Calculated properties

According to LDA, Li2Na2Cs4TeSe3 in Fmm2, #42 has an alloy formation enthalpy from the P-4m2 parent compounds Cs2NaLiTe2 and Cs2NaLiSe2 of 9.280 meV per atom and an orientationally averaged effective hole mass (harmonic average) of 0.890 mₑ. According to PET-OMat-S (machine-learned potential), InCuPdRh in F-43m, #216 has a Voigt–Reuss–Hill shear modulus of 46.73 GPa, an E_Hill of 127.0 GPa, an elastic stiffness c11 of 176.8 GPa, an elastic stiffness c12 of 137.5 GPa, an elastic stiffness c44 of 82.39 GPa and a Poisson's ratio (Hill) of 0.359. At the r²SCAN level, a Si substitutional on Al in AlCs2F5 in P4/mmm, #123 (1/4 substitution) (remark: doubtful) shows a total spin magnetic moment of the cell of 0.111 μB and a largest atomic spin magnetic moment of 0.001 μB. At the r²SCAN level, the VAlO4 (110) surface in Cmcm, #63 (t_film = 13.6 Å) shows an average nearest-neighbour interatomic distance of 1.717 Å, a slab thickness between the outermost nuclei of 11.04 Å and a smallest interatomic separation of 1.654 Å. According to rVV10, a sheet of In2Te5(II) in C2/c (2 layers) has a valence band maximum below the vacuum level of 5.11 eV. At the HSE06 level, ScNbRuRh in F-43m shows a computed VBM–CBM gap of 0.00 eV. At the LDA level, a neutral S vacancy (site 6 of 8) in ZrNb2MoS8 in P3m1 (36-atom cell) shows a total spin magnetic moment of the cell of 0.007 μB and a largest atomic spin magnetic moment of 0.002 μB. At the GFN1-xTB (tight binding) level, W3MoS6 in Pm, #6 shows a V/N of 17.2 Å³ per atom. According to r²SCAN, YFe2O6 in P-31m has a magnetic moment per atom of 0.56 μ_B/atom. According to DD-r²SCANH, Sb substituting for S in Fr2MgS2 in Ibam (1 in 12) (remark: doubtful) has a computed width of the largest electronic gap close to E_F of 2.254 eV. According to HSE06, the ZnLiNaO2 (100) surface in C2/m, #12 (t_film = 21.1 Å) has a valence band maximum below the vacuum level of 5.00 eV. At the r²SCAN+rVV10 level, the CoHfSi2 (100) surface in Cmcm, #63 (t_film = 9.3 Å) shows a computed VBM–CBM gap of 0.00 eV.